LDA predicts that a Pb atom occupying an Al lattice site (PbAl) (next to 3 As and 1 P) in Al2PAs (R3m) (under +0.5% of biaxial strain in the (0001) plane ({111} on the underlying cubic axes), 1 in 14) (remark: doubtful: it includes the strain energy of another functional's geometry) has a substitution energy of 2.43 eV.
r²SCAN gives a vanadium atom occupying a Sn lattice site in SnGe2O6 (C2/c) (1 in 4) a substitution energy of -2.08 eV.
PBEsol gives a Sn atom occupying an Al lattice site (SnAl) (10-fold site) in RuCuAl4 intermetallic (R-3m) (1 in 16) a substitution energy of 0.42 eV.
MACE-MPA-0 (machine-learned potential) gives a P atom occupying a N lattice site (PN) in titanium nitride (1 in 16) a substitution energy of 2.61 eV.
PET-OMat-S+D3(BJ) (machine-learned potential) gives As substituting for Se (site 1 of 4) in SnPtS2Se2 (P3m1) (1 in 12) a substitution energy of 0.63 eV.
PBEsol gives an In atom occupying a Si lattice site (InSi) in zinc-blende SiGe (1 in 16) a substitution energy of 0.68 eV.
LDA predicts that an Ag atom occupying an Au lattice site (AgAu) (next to 6 Ga and 3 Mg) in MgAuGa intermetallic (P31m) (1 in 9) (remark: doubtful: it includes the strain energy of another functional's geometry) has a substitution energy of 0.69 eV.
PBE gives a Mg atom occupying a Si lattice site (MgSi) (site 5 of 9) in GeSi3 (P3m1) (1 in 27) a substitution energy of 1.93 eV.
LAK predicts that a C atom occupying a N lattice site (CN) in indium nitride (F-43m) (1 in 16) (remark: doubtful: it includes the strain energy of another functional's geometry) has a substitution energy of 3.31 eV.
PBEsol gives a Ge atom occupying a B lattice site (GeB) (site 3 of 3) in Al2B3P5 (Cm) (1 in 9) a substitution energy of 0.96 eV.
PET-OMat-S+D3(BJ) (machine-learned potential) gives a Cu atom occupying a Be lattice site (CuBe) in beryllium iodide (C2/c) (1 in 10) a substitution energy of 1.52 eV.
PBEsol predicts that an Ag atom occupying a Hg lattice site (AgHg) in copper mercury bromide (Cu2HgBr4) (I-42m) (1 in 5) has a substitution energy of 0.14 eV.
LDA predicts that V substituting for Cr (6-fold site) in Cr2F5 (C2/c) (1 in 8) has a substitution energy of -1.04 eV.
r2SCAN+SOC gives an I atom occupying a Se lattice site (ISe) in Sc2O2Se (I4/mmm) (1 in 5) a substitution energy of 1.36 eV.
revPBE gives a Nb atom occupying a Hf lattice site (NbHf) in hafnon (hafnium silicate) (1 in 6) (remark: doubtful: it includes the strain energy of another functional's geometry) a substitution energy of 3.75 eV.
PBE gives a vanadium atom occupying a Sb lattice site in TaSbO5 (Pm) (1 in 4) (remark: doubtful) a substitution energy of -3.27 eV.